Formula & System & Functional & Remark & Log10 of the reaction probability per collision from the gas (300 °C, if the layer doesn't block it) \\
\hline
reaction Ir(EtCp)(chd)* → Ir(EtCp)* + chd* on Ir(111) precovered with 5.0 O per nm² & 1.61 nm² cell, chd: 1,3-cyclohexadiene & harmonic transition-state theory on rev-vdW-DF2 & this method missed its lab check on clean surfaces' barriers; the path may rise further; any barrier to entering the layer is left out; only an estimate, as no saddle converged; may be too fast, as any rise to the separated fragments isn't counted & 0.0 \\